Computed values

a free-standing (110) film of 6 cation layers cut from tetragonal (P42/nmc) HfO2, indexed on a 3.6 × 3.6 × 5.2 Å cell, with 2 HCl taken up on each face per 26 Å² cell by r2SCAN+rVV10 (remark: not checked against measurements; it may have no barrier to the lower form; only metastable) -> cation interlayer relaxation Δd_1,2 vs. bulk (counted from the surface inward, top and bottom averaged) -1.0 %, cation interlayer relaxation Δd_2,3 vs. bulk (counted from the surface inward, top and bottom averaged) 1.0 %, cation interlayer relaxation Δd_3,4 vs. bulk (counted from the surface inward, top and bottom averaged) 0.2 %
free-standing (001) slab of monoclinic (P21/c) ZrO₂ with 6 cation layers, nothing adsorbed on either face by r2SCAN+rVV10 (remark: this method missed its lab check) -> cation interlayer relaxation Δd_1,2 vs. bulk (counted from the surface inward, top and bottom averaged) 1.8 %, cation interlayer relaxation Δd_2,3 vs. bulk (counted from the surface inward, top and bottom averaged) 1.5 %, cation interlayer relaxation Δd_3,4 vs. bulk (counted from the surface inward, top and bottom averaged) 1.3 %
t-Hf₀.₅Zr₀.₅O₂ (112) slab in vacuum (P42/nmc, 8 cation layers), indices in the a, b, c = 3.6, 3.6, 5.2 Å setting, Hf/Zr alternating plane by plane, after adsorption of 3 HCl per side per 37 Å² cell by r2SCAN+rVV10 (remark: not checked against measurements; it may have no barrier to the lower form; only metastable) -> cation interlayer relaxation Δd_1,2 vs. bulk (counted from the surface inward, top and bottom averaged) -1.2 %, cation interlayer relaxation Δd_2,3 vs. bulk (counted from the surface inward, top and bottom averaged) -1.7 %, cation interlayer relaxation Δd_3,4 vs. bulk (counted from the surface inward, top and bottom averaged) 2.1 %, cation interlayer relaxation Δd_4,5 vs. bulk (counted from the surface inward, top and bottom averaged) -2.5 %